Simulation summary

Compound  Symmetry  System  Theory  Remark  Result
monoclinic Fe3Pt4Ni2  C2/m  (100) face, slab thickness = 7.8 Å  r²SCAN+rVV10  doubtful  spin polarisation near the Fermi level -47.24 %
hexagonal Sc3Ir2CoSn3  P-62m  neutral Sn-on-Ir antisite defect, supercell of 27 atoms  DFT-LDA  -  spin polarisation near the Fermi level -0.85 %; net μ_spin per cell 0.261 μ_B; maximum local spin moment 0.136 μ_B
Hf2Pt2Se3Te5  P1  V substituting for Pt (site 2 of 2), 1 in 4  r²SCAN+rVV10  -  spin polarisation near the Fermi level 32.98 %
ScV2AlO6  R3  Si substituting for Al, 1 in 4  r²SCAN+rVV10  -  spin polarisation near the Fermi level 100 %; net μ_spin per cell 17 μ_B; maximum local spin moment 1.760 μ_B
tetragonal TaVPd6  P4/mmm  Ti substitutional on vanadium, substitution level 1/4  HSEsol  doubtful: the average over energy may be far from the value at the Fermi level itself, and can even change the other way  spin polarisation near the Fermi level 52.39 %
CoNi3Cu2  -  (0001) film, about 12 Å thick, with Pt for the outermost Ni  GGA-PBEsol  doubtful  spin polarisation near the Fermi level -53.01 %
monoclinic NiCu  C2/m  (001) face, slab thickness = 17.0 Å  vdW-DF-cx  doubtful  spin polarisation near the Fermi level -41.55 %
rhombohedral MnRuFeAl  R3m  neutral Fe-on-Mn antisite defect, supercell of 32 atoms  GGA-PBEsol  -  spin polarisation near the Fermi level -1.36 %; net μ_spin per cell 1.211 μ_B; maximum local spin moment 2.475 μ_B
rhombohedral CoCu5Sn6  R-3  Mn substitutional on Cu (site 1 of 3), substitution level 1/20  GAM  doubtful  spin polarisation near the Fermi level -2.63 %; net μ_spin per cell 3.774 μ_B
cubic MnGa12  Im-3  (001) face, slab thickness = 7.5 Å  r²SCAN  -  spin polarisation near the Fermi level -11.70 %; maximum local spin moment 3.754 μ_B
rhombohedral Ti3CoS6  R-3  neutral missing Ti atom (site 1 of 2), supercell of 30 atoms  r²SCAN  doubtful  spin polarisation near the Fermi level 3.92 %; net μ_spin per cell 2.191 μ_B
Co2Pt  -  thin (001)-oriented layer, approximately 11 Å thick, with Fe on the outermost Co sites  GGA-PBEsol  doubtful  spin polarisation near the Fermi level -68.74 %
L12 MnPt3  Pm-3m  Co substituting for Mn, 1 in 8  optB88-vdW  -  spin polarisation near the Fermi level 13.06 %; net μ_spin per cell 32.24 μ_B; maximum local spin moment 3.696 μ_B
orthorhombic Fe5Al2Si  Fmmm  In substitutional on Si, substitution level 1/4  GGA-PBEsol  doubtful: the run may have ended in a false, metastable or unconverged electronic or spin state  spin polarisation near the Fermi level 8.55 %
monoclinic BaAg2IrF8  P2/m  neutral Cu at an interstitial site, supercell of 36 atoms  r²SCAN  -  spin polarisation near the Fermi level -47.53 %; net μ_spin per cell 2 μ_B; maximum local spin moment 0.455 μ_B
monoclinic Fe4Pt2Pd3  C2/m  (100) face, slab thickness = 16.0 Å  HSE12s  doubtful  spin polarisation near the Fermi level -14.44 %
trigonal Sr3HfV2O9  P-3m1  Fe substitutional on vanadium, substitution level 1/4  r²SCAN  doubtful  spin polarisation near the Fermi level 20.64 %; net μ_spin per cell 6.573 μ_B; maximum local spin moment 3.937 μ_B
Ba2TiTaO6  Fm-3m  Mo substituting for Ta, 1 in 4  r²SCAN+rVV10  doubtful  spin polarisation near the Fermi level 9.26 %; net μ_spin per cell 4.24 μ_B
orthorhombic MgNi2O4  Cmcm  neutral missing Ni atom, supercell of 42 atoms  r²SCAN+rVV10  doubtful: the average over energy may be far from the value at the Fermi level itself, and can even change the other way  spin polarisation near the Fermi level 60.42 %
rhombohedral Ta3MoVSe10  R3m  neutral missing Se atom (site 2 of 10), supercell of 45 atoms  r²SCAN+rVV10  doubtful  spin polarisation near the Fermi level -3.71 %; net μ_spin per cell 11.79 μ_B
hexagonal VIrGa  P-62m  (10-10) face, slab thickness = 6.2 Å  HISS  -  spin polarisation near the Fermi level -17.83 %; maximum local spin moment 2.415 μ_B
Sc4Ru3Fe  I4/mmm  (100) surface, 8.9 Å film  r²SCAN  doubtful  spin polarisation near the Fermi level -22.54 %
TiVC2  P63/mmc  (11-20) surface, 7.4 Å film  HSE  -  spin polarisation near the Fermi level 64.57 %; maximum local spin moment 1.210 μ_B
cubic Co2FeAl  Fm-3m  Ag substitutional on Co, 12.5% Ag doping  GGA-PBEsol  doubtful  spin polarisation near the Fermi level -33.43 %
tetragonal VPd3Au12  P4/mmm  neutral vanadium-on-Au antisite defect (site 2 of 5), supercell of 32 atoms  r²SCAN+D3(BJ)  -  spin polarisation near the Fermi level 26.27 %; net μ_spin per cell 8.92 μ_B; maximum local spin moment 2.608 μ_B
rhombohedral Nb2Co3Cu  R-3m  neutral missing Co atom, supercell of 24 atoms  HISS  -  spin polarisation near the Fermi level 8.87 %; maximum local spin moment 2.089 μ_B
MnRh2Ga  Fm-3m  (110) surface, 4.2 Å film  GGA-PBEsol  -  spin polarisation near the Fermi level 40.55 %; maximum local spin moment 3.708 μ_B
trigonal RhCu2  P-3m1  Fe substitutional on Rh, substitution level 1/9  HSE  doubtful  spin polarisation near the Fermi level -3.82 %; net μ_spin per cell 3.259 μ_B
tetragonal TaFe4Al3  P4/mmm  (110) face, slab thickness = 4.1 Å  r²SCAN  doubtful  spin polarisation near the Fermi level -5.75 %
cubic EuTl3  Pm-3m  (111) face, slab thickness = 8.2 Å  DFT-LDA  -  spin polarisation near the Fermi level 34.70 %; maximum local spin moment 6.796 μ_B
monoclinic CoCu2Al  C2/m  (010) face, slab thickness = 5.4 Å  r²SCAN+rVV10  doubtful  spin polarisation near the Fermi level -19.04 %
TiW2Mn  -  (110) film, about 9 Å thick, with Zr for the outermost Ti  GGA-PBEsol  -  spin polarisation near the Fermi level -3.54 %